We ran r²SCAN on Zn-site-doped ZnSe (F-43m) with 3.4×10²⁰ Na atoms per cm³ (1.56% of that sublattice) (neutral dopants in a periodic supercell, lattice constants fixed at the undoped r2SCAN values, -43m site symmetry) (remark: not checked against measurements) and found that its avg. NN bond length at the Na atom is 2.662 Å, its Na offset from the regular lattice position is 0.00 Å and its average nearest-neighbor distance of the replaced atom in the undoped crystal is 2.454 Å.